Simulation summary

amorphous HfO2 on amorphous SiO2, mean line of the regular Si atoms inside the amorphous SiO2 in a stack / PBEsol on HSE06 geometries (remark: one small model of the interface; the frozen core made Si's shifts 12% too large in test molecules) / atom-to-atom standard deviation σ of the Si 2p chemical shift (initial state) 0.20 eV